Crystal	Space group	System	Functional	Remark	Result
C (carbon)	Fd-3m, #227	Zn interstitial	DD-RSH-CAM	a lower state may be missing; not converged with the cell's size; this method missed its lab check on levels	ZPL energy for hole capture by the -1 charge state 2.84 eV; lattice relaxation energy for hole capture by the -1 charge state 0.31 eV; average phonon energy for hole capture in charge state -1 79 meV; S (Huang–Rhys, lower bound) for h⁺ capture at q = -1 3.9; classical energy barrier for hole capture by multiphonon emission at charge -1 5.24 eV; luminescence band maximum for radiative capture of a hole by the defect with charge -1 2.53 eV
cristobalite-like germanium(IV) selenide	I-42d, #122	substitutional Pt on the Ge site	r2SCAN+rVV10	the spin is unsure; a lower state may be missing	number of unpaired electrons in the +1 charge state 1; on-site magnetic moment of Pt in the +1 charge state, integrated over the PAW sphere 0.19 Bohr magnetons
product complex of the gas-phase protolysis Cu(hfac)(cod) + HI → Cu(cod)I + Hhfac	-	singlet; Hhfac: hexafluoroacetylacetone (enol), cod: 1,5-cyclooctadiene, hfac: hexafluoroacetylacetonate	PW6B95-D3(BJ)//ωB97X-D3(BJ)	not checked against measurements	H − H(separated reactants) at 298 K -48.2 kJ/mol
cubic indium(III) phosphide	F-43m, #216	Si–vacancy defect pair (Si_{In}–V_{P}), charge +1, Cs symmetry, local vibrational mode: the 3rd highest of 5, in a phonon gap	r²SCAN	its lab check passed, but had no case like this	harmonic frequency ω 193 cm^-1; harmonic frequency calculated in the 64-atom host supercell with one k-point 189 cm^-1; ω_harm (defect ²⁸Si → ³⁰Si) 191 cm^-1
Zn2SnO4 (P4122) with 12.5% of the Zn sites occupied by In (3.1×10²¹ cm⁻³)	-	charge-neutral periodic doping, site bonded to 4 oxygen atoms, cell fixed to the undoped r2SCAN lattice, dopant site symmetry 2, no spin-orbit interaction	TASK on r2SCAN geometries	the same calculation in HSE06 missed its lab check; another form is close in energy, and other methods may prefer it	calculated shift in band-gap energy when the undoped host is given as many electrons, balanced by a uniform positive background charge -0.104 eV; blue shift of the absorption edge of the undoped host at the same electron concentration in jellium 1.738 eV; optical effective mass of the undoped host with the same number of electrons added in a jellium background 0.605 m_e; bare free-carrier plasmon energy of the impurity-free host with the same number of added electrons in jellium 2.65 eV
the gas-phase ligand exchange Pt(CH3)2(cod) + SiH2Cl2 → PtH(CH3)(cod) + SiHCl2CH3	-	cod: 1,5-cyclooctadiene	ωB97M-V//ωB97X-D3(BJ)	-	ratio of the Eckart tunneling-corrected to the uncorrected rate constant for the highest TS at 100 °C 1; ratio of the Eckart tunneling-corrected to the uncorrected rate constant for the highest TS at 200 °C 1; ratio of the Eckart tunneling-corrected to the uncorrected rate constant for the highest TS at 300 °C 1; ratio of the Eckart tunneling-corrected to the uncorrected rate constant for the highest TS at 400 °C 1
ferroelectric orthorhombic hafnium dioxide	-	Sc–Ta defect pair (Sc_{Hf}–Ta_{Hf}), charge -1, spin 1/2, about C1 symmetry, nucleus: Hf with 7 O at 2.04 to 2.25 Å, 3.51 Å from the atom with the most spin	r2SCAN on HSE06 geometries	hardly checked against measurements for such a metal; the electron may be partly the host's own; the isotropic part lacks core polarization	isotropic component of the ¹⁷⁷Hf hyperfine tensor 8.11 MHz; axial part (A∥ − A_iso)/2 of the ¹⁷⁷Hf hyperfine tensor -0.27 MHz
amorphous indium gallium zinc oxide with an atomic ratio of In:Ga:Zn = 2:3:1	-	Ga atom (bonded to 4 O; 3.34 Å from the defect) at interstitial H (charge -1; as a hydroxyl; nearest metals In at 2.6 Å, Ga at 2.6 Å, In at 2.7 Å, Ga at 2.8 Å and In at 2.8 Å)	LAK on r2SCAN geometries	such values missed their lab check; a learned potential made the glass; metals trap two of the electrons, and in HSE06 such forms are almost never as stable as charge +1; includes a lasting rearrangement of the glass; the sign means little, as η is near 1	C_Q(⁷¹Ga) -11.8 MHz